With r2SCAN+rVV10, we obtain for a free-standing (100) film of 6 cation layers cut from polar orthorhombic (Pca21) Hf0.5Zr0.5O2 (polar axis c, Hf and Zr in alternate planes, 1×2 cell, bare, doped with 1 Ge for Hf per 51 Å² cell, dopants in the second cation layer at the face with the lower vacuum level before doping) (remark: not checked against measurements) a mean Ge ECoN of 4.0, an avg. bond length (Ge) of 1.785 Å, an average q_Bader(Ge) of 2.46 e and a mean Δ(bond vector) far from dopants of 0.05 Å.